{"formula": "AlZnEuP2", "sg": "Cm, No. 8", "xc": "PBE", "largest atomic spin magnetic moment [μB]": 6.543, "energy relative to the P21/m ordering [meV/atom]": -0.400}
{"formula": "VCr3Na3O8", "sg": "C2/m, No. 12", "xc": "r2SCAN", "largest atomic spin magnetic moment [μB]": 2.860}
{"formula": "Fe2Ag4K2O5", "sg": "P2_1/c, No. 14", "xc": "r2SCAN", "largest atomic spin magnetic moment [μB]": 3.530}
{"formula": "VLi4O4", "sg": "Cmcm, No. 63", "xc": "r2SCAN", "largest atomic spin magnetic moment [μB]": 0.930}
{"formula": "CoAgKO2", "sg": "P-1, No. 2", "xc": "PBE+U", "largest atomic spin magnetic moment [μB]": 2.880}
{"formula": "NbFePb2O6", "sg": "Pmm2, No. 25", "case": "spins ferromagnetic", "lab value": "PbFe0.5Nb0.5O3 (alloy, rhombohedral perovskite, R3): ordered moment 0.8 μB (polycrystal, for Fe, 77 K, neutron diffraction)", "xc": "HSEsol", "largest atomic spin magnetic moment [μB]": 4.243}
{"formula": "ScNiBi", "sg": "F-43m", "case": "on the lattice of ScNiSb", "xc": "mBJ", "largest atomic spin magnetic moment [μB]": 0.000}
{"formula": "AlFeLa2O6", "sg": "P4/mmm, No. 123", "case": "at 3 GPa", "xc": "PBE", "remark": "doubtful", "largest atomic spin magnetic moment [μB]": 2.242}
{"formula": "VMnO3", "sg": "R-3, No. 148", "case": "at 3 GPa", "xc": "HSEsol", "largest atomic spin magnetic moment [μB]": 3.996}
{"formula": "MnPdLiF6", "sg": "P4_2nm, No. 102", "xc": "r2SCAN", "largest atomic spin magnetic moment [μB]": 4.460}
{"formula": "CaNiSi2O6", "sg": "C2/c", "xc": "r2SCAN", "largest atomic spin magnetic moment [μB]": 1.713}
{"formula": "KLuCo2F8", "sg": "I422", "xc": "r2SCAN", "largest atomic spin magnetic moment [μB]": 2.770}
{"formula": "VBa3F10", "sg": "Cmcm, No. 63", "xc": "PBE+U", "largest atomic spin magnetic moment [μB]": 1.040}
{"formula": "WNiSrBaO6", "sg": "F-43m, No. 216", "xc": "PBE", "largest atomic spin magnetic moment [μB]": 1.602}
{"formula": "Ga2Fe4Lu", "sg": "P4_2/mnm, No. 136", "xc": "PBE", "largest atomic spin magnetic moment [μB]": 1.970}
{"formula": "KBaCrO3", "sg": "Cmce", "xc": "PBE+U", "largest atomic spin magnetic moment [μB]": 2.970}